DFT (PBEsol) gives Ag5AuIn2 intermetallic (space group #21) an energy of formation of -0.1 eV/atom.

DFT (r2SCAN) gives phosphorus incorporated on the carbon sublattice in SnSi2CGe2 (space group #156) (1 in 4) a theoretical gap between filled and empty levels of 0.000 eV.

DFT (r2SCAN) gives a film with its surfaces parallel to the (001) planes of molybdenum digermanide (about 12 Å thick, with Si for the outermost Ge) a density of states within about 0.2 eV of the Fermi level of 0.414 states/eV per atom.

DFT (PBEsol) gives Al3PAs2 (space group #156) a lattice constant a of 3.967 Å and a lattice constant c of 9.719 Å.

DFT (PBEsol) gives a (110) slab of beryllium zinc oxide BeZnO2 (space group #122) (4.6 Å film) a theoretical smallest direct gap of 2.723 eV.

PET-OMat-S (machine-learned potential) predicts that ZnCd5W2N8 (space group P1) has a volume of 15 Å³/atom.

DFT (PBEsol) gives gallium incorporated on the nickel sublattice in NiAs-type nickel monotelluride (space group #194) (under +0.5% of biaxial strain in the (0001) plane, 1 in 16) a lattice constant a of 3.993 Å, a lattice constant c of 5.210 Å, a mean distance from the doped site to its 8 nearest neighbours of 2.712 Å and a change in volume per atom of 0.955 %.

WC+SOC gives the (001) surface of rock-salt HfC (space group Fm-3m) (9.3 Å film) a density of states within about 0.2 eV of the Fermi level of 0.179 states/eV per atom.

DFT (PBEsol) predicts that a (11-20) slab of 2H-Si0.5Ge0.5 (5.9 Å film, hydrogen-capped) has an electron affinity of 3.0 eV.

DFT (LDA) gives a neutral vacancy on the selenium sublattice (site 3 of 3) in copper germanium selenide (space group #9) (36-atom cell, from the pure elements) (remark: doubtful: it includes the strain energy of another functional's geometry) a defect formation energy of 1.8 eV.

hybrid DFT (HSE06) predicts that LaTeF (space group P4/nmm) has a theoretical band gap of 1.1 eV.

SevenNet-l3i5 (machine-learned potential) predicts that ordered W0.5Mo0.5N (space group #156) has a volume of 10 Å³/atom.